Computed values

CoTb6Te2 (space group #26)
functional: r2SCAN+rVV10
mean net atomic charge of Tb from Bader analysis: 0.92 e
mean net atomic charge of Co from Bader analysis: -2.18 e
mean net atomic charge of Te from Bader analysis: -1.66 e

CrYCl6 (space group #5)
functional: r2SCAN+U+rVV10
cell volume per atom: 25.8 Å3/atom

Ra2YWO6 (space group R-3m)
functional: r2SCAN+U
cell volume per atom: 15.4 Å3/atom

ZnCu6Mg5 (space group #71)
functional: r²SCAN
cell volume per atom: 14.7 Å3/atom